## AlSe (P-6m2)
r2SCAN+rVV10 results
ΔEf: -0.8 eV per atom